First-principles data

With r2SCAN+rVV10, we obtain for a surface Rh atom (bonded to H and 9 Rh, and to C and Co of the adsorbate; 0.1 Å above the adsorbate-free surface's top heavy atom) beside reacted dicobalt hexacarbonyl tert-butylacetylene (split into C10H10Co2O4 (on Rh) and 2 × CO (on Rh)) on Rh(111) (clean surface) (1.01 nm⁻² coverage) (remark: other products may be lower) a rhodium–hydrogen bond length of 1.81 Å, a shortest Rh-Rh bond distance of 2.63 Å, a longest Rh–Rh bond length of 2.78 Å, a Rh–C bond length to the adsorbate of 2.22 Å and a Rh–Co bond length to the adsorbate of 2.56 Å.